At the HSE level, trigonal ordered Mg0.5Zn0.5Se [P3m1, No. 156] shows a computed lowest direct bandgap of 2.766 eV.

At the PET-OMat-S (machine-learned potential) level, monoclinic Ti1 V1 [P2_1/m, No. 11] shows a ΔEf of 0.1 eV/atom.

At the r²SCAN level, tetragonal silver aluminum selenide (AgAlSe2) [P4_2/m, No. 84] shows a ΔE (vs. I-42d phase) of 69.94 meV atom⁻¹.

According to GGA-PBEsol, B5N3PAs [Imm2] has an atomic volume of 8 Å³/atom.